| Formula | Space group | Case | Method | Remark | Energy of substitution [eV] |
|---|---|---|---|---|---|
| rhombohedral Sb | R-3m | substitutional gold atom, site fraction 1/32 | PET-OMat-S (machine-learned potential) | - | 0.3 |
| Pd9TeY2 | P4/mmm | scandium on the yttrium site, site fraction 1/4 | BEEF-vdW | doubtful: it includes the strain energy of another functional's geometry | 0.2 |
| ordered Ge2.5Si1.5C3 | Cm | antimony on the germanium site (site 4 of 5), site fraction 1/15 | r²SCAN | - | 2.3 |
| CdInSSb | R3m | silver on the cadmium site, site fraction 1/7 | r²SCAN | doubtful | 0.9 |
| Mn2Ni5Pt | Pbam | gallium on the platinum site, site fraction 1/4 | r²SCAN | - | -0.1 |
| HfSn4Se10 | C2/m | As substituting for Se (site 4 of 5), 1 in 20 | SG4 | doubtful: it includes the strain energy of another functional's geometry | 1.6 |
| Y2Co12P7 | P-6 | Se substituting for P (site 1 of 3), 1 in 14 | GGA-PBEsol | - | 1.6 |
| O3Sr2Zn | C2/c | aluminum on the zinc site, site fraction 1/4 | MACE-MPA-0 (machine-learned potential) | - | -3.2 |
| LaO4V | P21/c | tantalum on the vanadium site, site fraction 1/4 | HSE | doubtful: two programs disagree under PBEsol | -0.5 |
| Al2La3 | P4/mbm | zirconium on the lanthanum site (6-fold site), site fraction 1/18 | rev-vdW-DF2 | doubtful: it includes the strain energy of another functional's geometry | 0.5 |
| RbGaCr2O8 | C2/m | K substituting for Rb, 1 in 4 | HSE | doubtful: it includes the strain energy of another functional's geometry | 0.1 |
| AsNiPt5 | Pmmm | silicon on the arsenic site, site fraction 1/4 | r²SCAN | doubtful: the run may have ended in a false, metastable or unconverged electronic or spin state | -1.7 |
| Fe2PtNi | I4/mmm | Ru substituting for Fe, 1 in 16 | N12 | doubtful: it includes the strain energy of another functional's geometry | 0.7 |
| alpha-BiFeO3 | - | manganese on the iron site, site fraction 1/6 | DFT-LDA | doubtful: it includes the strain energy of another functional's geometry | -0.9 |
| AlPSZn | R3m | gallium on the zinc site, site fraction 1/16 | PET-OMat-S (machine-learned potential) | - | 0.7 |
| CN3Nb2Ta6 | P2/m | antimony on the niobium site, site fraction 1/4 | HSE | - | 4.3 |